Computed values

Formula, Space group, Functional, Result
rhombohedral MoCr3Mg2Te8, No. 166, r²SCAN+rVV10, net magnetic moment 0.86 μB per atom
sulvanite Cu3NbTe4, P-43m, r²SCAN+rVV10, density 6.40 g/cm³; energy above competing phases -77 meV/atom; cohesive energy 3.98 eV/atom
monoclinic Mn4Ge(112) surface, No. 12, DFT-r2SCAN, work function 4.18 eV
Cu2RuWO6, P1, DFT-r2SCAN, largest atomic moment 0.88 μB; magnetisation 0.00 T; size of the spin polarisation at Fermi level 2 %